Computed values

Cu6Cr3RhMo4O24 (space group R-3); derived from Berry phases for the Born charges (r2SCAN); largest principal Born charge of Mo: 11.26 e
Sr2RhMoO6 (space group I4/m); derived from Berry phases for the Born charges (r2SCAN+U); largest principal Born charge of Mo: 9.90 e